DFT results

the gas-phase dissociative electron attachment e⁻ + Si3H8 → SiH(SiH3)2⁻ + H was studied in ωB97M-V//ωB97X-D3(BJ) (remark: not checked against measurements), where its thermodynamic energy threshold E_thr at 0 K equals 1.45 eV.

Within r2SCAN+rVV10, an m-HfO2 (110) slab in vacuum (P21/c, 3 cation layers) (bare surfaces) (remark: not checked against measurements; it may have no barrier to the lower form; only metastable) is found to have a modulus of the in-plane polar displacement uIP (cations relative to anions, slab centre) of 0.059 angstrom and an unsigned cation–anion polar displacement along the film normal at mid-thickness of 0.083 angstrom.

The reaction Ru(C6H6)(chd) → Ru(C6H6)* + chd (Ru(C6H6)(chd) = (benzene)(1,3-cyclohexadiene)ruthenium) at a full inhibitor layer of acetic acid (bound by AcOH + OH* → C2H3O2* + H2O; 3.4 per nm²) on a-SiO2 (4.1 OH/nm²) (cell footprint 1.45 nm², gas pressure set to 10 Pa) was studied in transition-state theory on r2SCAN+rVV10 (remark: not checked against measurements; from a constrained structure, not a true saddle; one patch of a glass that a learned potential made; the constraint may raise the top; the products lie above the transition state; the separated products may be too high; the slab has a lower form; with estimated vibrations), where its log10 of the net rate per site in s⁻¹ at 150 °C, ignoring competing reactions equals -28.7, its log10 of the net rate per site in s⁻¹ at 250 °C, ignoring competing reactions equals -22.8 and its log10 of the net rate per site in s⁻¹ at 350 °C, ignoring competing reactions equals -19.2.

Within r2SCAN+rVV10, Ru(acac)3 adsorbed on Ru(0001), with a quarter layer of O in hcp hollows (2×2) (intact molecule, surface coverage 0.57 nm^-2) (remark: partly dissociated, with a bond stretched by over 18%) is found to have a length of the shortest adsorbate-to-surface O-Ru bond of 2.06 angstrom, a length of the shortest adsorbate-to-surface Ru-O bond of 2.01 angstrom, a largest Ru-O bond length change, adsorbed minus free molecule of 1.559 angstrom, a largest C-O bond length change, adsorbed minus free molecule of 0.041 angstrom and a largest adsorption-induced change in C-C bond length of -0.028 angstrom.

A Br atom (bonded to 3 Rh of the surface; one of 3 alike) of reacted SiBr4 (split into BrSi (on Rh) and 3 × Br (on Rh)) on bare Rh(111) (coverage 1.01 per nm²) was studied in RPBE ΔSCF on r2SCAN+rVV10 geometries (remark: its lab check passed, but had no case like this; other products may be lower), where its Br 3d5/2 binding energy (referenced to the Fermi level, calibrated to one measured line) equals 69.13 eV.

Within ωB97M-V//ωB97X-D3(BJ), gaseous ZrF3(NH2) (name: amidotrifluorozirconium) (remark: not checked against measurements) is found to have a vertical ionization potential of 10.58 eV, an IE_ad of 9.81 eV, an adiabatic electron affinity (EA_a) of 0.22 eV and an anion VDE of 1.50 eV.

A Ga atom (with a share of the trapped electrons; neighbours O at 1.87, 1.91, 2.09 and 2.10 Å; nearest metal Zn at 2.50 Å; 1.81 Å from the defect) at an O vacancy (charge 0; the missing O was bonded to 1 Ga and 3 Zn; nearest metals Zn at 1.7 Å, Ga at 1.8 Å, Zn at 2.2 Å, Zn at 3.3 Å and Zn at 3.5 Å) in a-InGaZnO4 (low density, 5.53 g/cc) was studied in LAK on r2SCAN geometries (remark: such values missed their lab check; a learned potential made the glass; the sign means little, as η is near 1), where its ⁷¹Ga quadrupolar coupling constant C_Q equals 15.0 MHz and its electric-field-gradient (EFG) asymmetry η equals 0.97.

Within r²SCAN, interstitial N in Cu [Fm-3m] (under 1 bar of N2, if no compound forms) (remark: this method missed its lab check on heats of solution) is found to have a log10 of the equilibrium concentration of dissolved N in atoms per host atom at 100 °C of -31.0, a log10 of the equilibrium concentration of dissolved N in atoms per host atom at 400 °C of -19.2 and a log10 of the equilibrium concentration of dissolved N in atoms per host atom at 800 °C of -13.6.